Within PBE, Hf2Zr3S10 in I4/mmm is found to have a density of states N(E) averaged over approximately E$_F$ ± 0.4 eV of 0.206 states/eV per atom.

Within PBE, LiYZn$_6$P$_5$ in I4mm is found to have a density of states N(E) averaged over approximately E$_F$ ± 0.4 eV of 0.206 states/eV per atom.

Within PBEsol, Ta$_4$WMo$_3$N$_8$ in C2/m (+2.25% biaxial strain in the (010) plane) is found to have a density of states N(E) averaged over approximately E$_F$ ± 0.4 eV of 0.423 states/eV per atom, an E$_{strained}$ − E$_{unstrained}$ of 21.73 meV/atom and an average in-plane stress (tensile positive) of 14.57 GPa.

Within BLYP, HfW$_2$TiO$_8$ in P2/m is found to have a density of states N(E) averaged over approximately E$_F$ ± 0.4 eV of 0.522 states/eV per atom, a spin polarisation near the Fermi level of 6.44 % and a highest spin moment of any atom of 0.300 μ_B.